Computed values

crystal	system	method	remark	result
methyl-functionalized amorphous SiO2 (model of SiOCH) with 2.8 Si-CH3/nm² and 1.4 OH/nm²	reaction O-H* + PCl3 → O-PCl2* + HCl, 1.45 nm² cell	r2SCAN+rVV10	one patch of a glass that a learned potential made; the slab may have a lower form	H–Cl separation at the saddle point for the bond that forms 2.06 Å; P–O separation at the saddle point for the bond that forms 2.18 Å; dTS(O–H) of the bond cleaved in the reaction 0.98 Å; dTS(P–Cl) of the bond cleaved in the reaction 2.35 Å; lower bound on ν_imag of the transition state 79 cm^-1; ZPE correction to the transition-state energy, relative to the separated reactants 0.01 eV
hydroxylated hexagonal La2O3(0001) (10.0 OH nm⁻²)	reaction O-H* + O-HfCl3* → (O)2HfCl2* + HCl (later ligand exchange; following O-H* + HfCl4 → O-HfCl3* + HCl; the grafted Hf is bonded to one O and two OH of the surface), 1.20 nm² cell	r2SCAN+rVV10	the saddle may be that of another motion	R(H-Cl) in the transition-state geometry, new bond 1.29 Å; TS bond length of the O–H bond that is cleaved 2.76 Å; TS bond length of the Hf–Cl bond that is cleaved 2.94 Å; lower bound on the magnitude of the imaginary frequency at the transition state 209 cm^-1
hydroxylated monoclinic ZrO2(-111), with 2.3 terminal OH, 2.3 bridging OH and 2.3 H2O per nm²	reaction O-H* + HfCl4 → O-HfCl3* + HCl (first ligand exchange), 1.33 nm² cell	r2SCAN+rVV10	-	saddle-point distance R(H···Cl) of the bond formed in the reaction 1.36 Å; saddle-point distance R(Hf···O) of the bond formed in the reaction 2.15 Å; TS bond length of the scissile O-H bond 1.59 Å; TS bond length of the scissile Hf-Cl bond 2.82 Å
Si(111) slab whose topmost Si atoms each carry one H	reaction Si-H* + SiCl4 → Si-SiCl3* + HCl (ligand exchange on a hydrogen-ended surface), 1.15 nm² cell	r2SCAN+rVV10	-	saddle-point distance R(H···Cl) of the bond formed in the reaction 1.78 Å; Si-Si distance at the transition state (a bond that the reaction forms) 2.89 Å; TS bond length of the scissile Si-H bond 1.82 Å; TS bond length of the scissile Si-Cl bond 2.78 Å; transition-state ν_imag (lower bound) 754 cm^-1